Computed values

Within B3LYP-D4/C-PCM with no outer waters, [GaF3(OH)(H2O)]− in water (five-coordinate TBP, S = 0) is found to have an O–H bond length for the most positively charged H of 0.972 Å, a ZPVE of 110.9 kJ/mol and a co-ordination number of the gallium centre of 5.
[Ge(C2H4NO2)2(OH)4]²⁻ in aqueous solution (octahedral, singlet, ligand bound by 2 amine N; ligand, in any protonation state: glycinate) was studied in B3LYP-D4/C-PCM with no outer waters, where its O–H bond length for the most positively charged H equals 0.967 Å, its ZPVE equals 511.0 kJ/mol and its co-ordination number of the germanium centre equals 6.
aqueous [Rh(C3H2O4)(H2O)4]⁺ (octahedral, singlet, ligand bound by 2 carboxyl O; ligand, in any protonation state: malonate) was studied in B3LYP-D4/C-PCM with no outer waters, where its O–H bond length for the most positively charged H equals 0.975 Å, its ZPVE equals 418.5 kJ/mol and its co-ordination number of the rhodium centre equals 6.
Within B3LYP-D4/C-PCM with no outer waters, aqueous [Hf(H3SiO4)2(H2O)6]²⁺ (dodecahedral, singlet, ligand bound by 2 O, protonated at O ×6; ligand, in any protonation state: silicate) is found to have an O–H bond length for the most positively charged H of 0.971 Å, a ZPVE of 648.8 kJ/mol and a co-ordination number of the hafnium centre of 8.